crystal; case; method; remark; result
OH-covered Cu2O(100) (5.6 bridging OH per nm²), a model for native Cu oxide; "reaction Ru(EtCp)2 → C14H17Ru* + H* (by C-H scission, and then H2O leaves to the gas; Ru(EtCp)2 = bis(ethylcyclopentadienyl)ruthenium) at a full inhibitor layer of acetylacetone (enol) (bound by Hacac + OH* → C5H7O2* + H2O; 2.8 per nm²), 1.43 nm² supercell"; r2SCAN+rVV10; not checked against measurements; "apparent activation energy relative to the separated reactants 2.20 eV; activation energy from the adsorbed state 2.84 eV; change in transition-state energy on inhibition, inhibited minus uninhibited, most favourable site on each surface 1.69 eV; energy of the adsorbed products relative to the separated reactants 1.43 eV; ΔE_r for non-interacting reactants going to non-interacting products 3.05 eV"
substitutional Cu atom in the top layer of Mo(111); -; BEEF-vdW on rescaled rev-vdW-DF2 geometries; the same calculation in rev-vdW-DF2 missed its lab check on pure metals; substitution energy E_sub (Cu on the Mo site, elemental solid reference states) -0.30 eV
Ru (10-10), bare; "reaction BuSH → SBu* + H* (by S-H scission; BuSH = butanethiol), 0.92 nm² surface unit cell, gas-phase pressure of 10 Pa"; transition-state theory on rev-vdW-DF2//r2SCAN+rVV10; "this method missed its lab check on sticking probabilities; an upper limit; its electronic state is in doubt; no saddle was found; r2SCAN+rVV10's magnetism here may be an artefact"; log10 of the reaction probability at 250 °C 0.0
porous OSG (SiCOH) network of composition Si27C18O45H54 with three Si atoms for every two methyl groups; one Kr atom, most stable site in a single supercell, center 2.85 Å from the nearest unperturbed host atom, shortest guest–host distance d(Kr–H) = 3.07 Å; r2SCAN on r2SCAN+rVV10 geometries; "not checked against measurements; the glass is a bond-switching model"; ΔE_sol (free gas → dissolved state, negative if exothermic) -0.07 eV